Simulation summary

Ta(HI)(NH) on N-terminated ε-TaN(10-11) by optB88-vdW//rev-vdW-DF2 (remark: the same calculation in rev-vdW-DF2 missed its lab check) -> formation energy (against Ta(s), HI(g), NH3(g) and H2(g)) -1.64 eV
hydrogen interstitial (H_i) in the vicinity of the interface between HfO2/SiO2 and Si0.75Ge0.25(001) coherently strained to silicon, 0.5 Å into the Si0.75Ge0.25 from interface 4, the lower (001) face of Si0.75Ge0.25 against SiO2, bonded to 1 Si at charge +1, bonded to 1 Si at charge -1, Fermi level at the VBM of Si0.75Ge0.25, against H2 molecules by hybrid DFT (HSE06) (remark: one site in one model; not checked against measurements) -> formation energy (charge +1) 0.60 eV, formation energy (charge 0) 1.26 eV, formation energy (charge -1) 1.49 eV
Si-terminated PtSi(011) with adsorbed cyclo[C(CH)CCCHCH] (axes b < a < c) by RPBE//rev-vdW-DF2 (remark: the same calculation in rev-vdW-DF2 missed its lab check) -> formation energy (against CH4(g) and H2(g)) 9.48 eV
CH2C(C)CH/Ru(10-11) by r2SCAN+rVV10//rev-vdW-DF2 (remark: the same calculation in rev-vdW-DF2 missed its lab check) -> formation energy (against CH4(g) and H2(g)) 3.53 eV